First-principles data

| Compound | System | Method | Remark | Result |
|---|---|---|---|---|
| the reaction SiH4* → SiH3* + H* on Ir(111) precovered with 1.9 acac per nm² | 1.61 nm² cell, acac: acetylacetonate | harmonic transition-state theory on optB88-vdW//rev-vdW-DF2 | the same calculation in rev-vdW-DF2 missed its lab check on clean surfaces' barriers; an adsorbed state may be short-lived; it may split as it lands; the path may rise further; only an estimate, as no saddle converged | base-10 logarithm of the forward reaction rate constant in s⁻¹ at 200 °C 10.0; base-10 logarithm of the forward reaction rate constant in s⁻¹ at 300 °C 10.3; base-10 logarithm of the forward reaction rate constant in s⁻¹ at 400 °C 10.5 |
| the reaction Ru(EtCp)2* + O* → Ru(EtCp)* + cyclo[C(CH2CH3)CHCH(O)CHCH]* on Ru(10-11) | - | harmonic transition-state theory on r2SCAN+rVV10//rev-vdW-DF2 | the same calculation in rev-vdW-DF2 missed its lab check on barriers; only an estimate, as no saddle converged | log10 of the forward rate constant in site⁻¹ s⁻¹ at 200 °C and unit coverages -5.7; log10 of the forward rate constant in site⁻¹ s⁻¹ at 300 °C and unit coverages -2.3; log10 of the forward rate constant in site⁻¹ s⁻¹ at 400 °C and unit coverages 0.1; log10 of the backward rate constant in site⁻¹ s⁻¹ at 300 °C and unit coverages -18.0 |
| RhH(CO)(ads) → Rh(CO)(ads) + H(ads) on the Rh(111) surface | - | harmonic transition-state theory on RPBE//rev-vdW-DF2 | a ligand is bound by another atom than usual | base-10 logarithm of the forward reaction rate constant in s⁻¹ at 200 °C 13.0; base-10 logarithm of the forward reaction rate constant in s⁻¹ at 300 °C 13.1; base-10 logarithm of the forward reaction rate constant in s⁻¹ at 400 °C 13.1 |
| loss of one H atom from adsorbed CH3CH(CH3)OH to the Mo(110) surface, leaving CH3CH(CH3)O* and H*, at a CH2CHCHCH2 precoverage of 1.8 per nm² | 1.12 nm² cell | harmonic transition-state theory on rev-vdW-DF2 | this method missed its lab check on clean surfaces' barriers; the layer has a lower arrangement that the search missed; may be too fast, as any rise to the separated fragments isn't counted | base-10 logarithm of the forward reaction rate constant in s⁻¹ at 200 °C 11.6; base-10 logarithm of the forward reaction rate constant in s⁻¹ at 300 °C 11.8; base-10 logarithm of the forward reaction rate constant in s⁻¹ at 400 °C 12.0 |